Computed values

gaseous Cu(NMe2) (name: (dimethylamido)copper) was studied in binary-encounter-Bethe (BEB) theory on G0W0 levels//ωB97X-D3(BJ) (remark: not checked against measurements), where its electron-impact TICS at 50 eV equals 12.4 Å², its electron-impact TICS at 70 eV equals 13.3 Å², its electron-impact TICS at 100 eV equals 13.2 Å², its electron-impact TICS at 200 eV equals 11.3 Å², its electron-impact TICS at 500 eV equals 7.21 Å² and its electron-impact TICS at 1000 eV equals 4.58 Å².
Within HSE06, the (C_O + N_O) complex in ferroelectric orthorhombic HfO2 (most favourable atomic arrangement for each defect charge) (remark: not checked against measurements) is found to have a transition level ε(+1/0) measured from the VBM of 3.51 eV, a ∂(ε(+1/0) − E_VBM)/∂P of -13 meV/GPa and a pressure dependence of the (+1/0) level depth below E_C, d(E_C − E_T)/dP of 22 meV/GPa.